Computed values

[HSE06@PBE] tetragonal barium dicarbide: calculated Eg^dir = 3.336 eV
[HSE06@PBE] trigonal ordered In₀.₇₅Ga₀.₂₅Se (P3m1, trigonal), -1% biaxial strain parallel to (0001): calculated Eg^dir = 1.156 eV